At the r²SCAN level, Si: the Si(001) surface with 1 O, 1 Si and 1 H added, structure fd48ff shows an energy referenced to the starting point of -2.04 eV.